Computed values

formula	space group	system	theory	remark	result
CsScS2	P63/mmc	-	r2SCAN meta-GGA	-	lowest ω_opt(Γ) (< 0 if imaginary) 48.78 1/cm; direction-averaged lattice contribution to the thermal conductivity at 300 K 4.215 W/(m·K); κ_L perpendicular to c at 300 K 4.821 W/(m·K); κ_ph ∥ c at 300 K 3.002 W/(m·K); directionally averaged lattice thermal conductivity at 300 K without isotope scattering 4.224 W/(m·K)
CoCuNi2	P2/m	-	MACE-MPA-0 (machine-learned potential)	-	v_t (polycrystal) 3.130 km s⁻¹; θ_D from elastic constants 465.8 K
ordered ZnSiP0.5As1.5	C2	+2% biaxial strain in the (001) plane	PET-OMat-S (machine-learned potential)	-	average volume per atom 22 A^3/atom
CuBiS2	Pnma	-2.4% uniaxial strain along [001]	r2SCAN meta-GGA	-	strain energy E_s 2.129 meV per atom; uniaxial stress σ (positive in tension) -1.277 GPa
AgSO4	P-1	-	revTPSS	doubtful: it includes the strain energy of another functional's geometry	enthalpy of formation -0.8 eV per atom
La2CuSi3	P-6m2	on the lattice of La2AgSi3	DFT-LDA	doubtful	density of electronic states g(E) within roughly 0.2 eV on either side of the Fermi level 0.590 states/eV per atom
chalcopyrite MgSiP2	-	-2% uniaxial strain along [110]	BLYP	-	strain energy E_s 2.608 meV per atom; uniaxial stress σ (positive in tension) -1.910 GPa
AgSn2	Fm-3m	-	r2SCAN meta-GGA	-	lowest ω_opt(Γ) (< 0 if imaginary) 85.66 1/cm
ordered In0.5Al0.5P	P3m1	at 2 GPa	PET-OMat-S+D3(BJ) (machine-learned potential)	without LO-TO splitting	top zone-centre optical mode 433 1/cm
CaRhNiSi2	I-4m2	-	HSE06 hybrid DFT	-	calculated E_g 0.0 eV
CdAlSbSe	R3m	-1% biaxial strain in the (0001) plane	PBEsol+D3(BJ)	-	strain energy E_s 1.998 meV per atom; average in-plane stress (tensile positive) -1.073 GPa
SiGe2S6	Fdd2	-	r2SCAN meta-GGA	-	enthalpy of formation -0.5 eV per atom
ordered Al0.5Ga0.5	P-6m2	on the lattice of MgGa	PBEsol+D3(BJ)+SOC	-	calculated E_g 0.0 eV
Au4Cu2Ga	I4/mmm	-	PET-OMat-S (machine-learned potential)	doubtful: it relaxed to a cell whose proportions differ from the given one's by over 8%; without LO-TO splitting	top zone-centre optical mode 190 1/cm
ordered W0.5Mo2.5Al	P-4m2	-	DFT (PBEsol)	-	enthalpy of formation -0.2 eV per atom
MgCdZn2	I4/mmm	-	DFT (PBEsol)	-	B_0 62 GPa